1. ordered Ga0.125Al0.875N in Cm, no. 8, C replacing Al (CAl), ordered-alloy cell, site 4b, N coordination number 4, mean interatomic distance to these N atoms 1.89 Å: r²SCAN Bader charge of the C atom in charge state -2 -0.12 e, Bader charge of the C atom in charge state -3 -0.42 e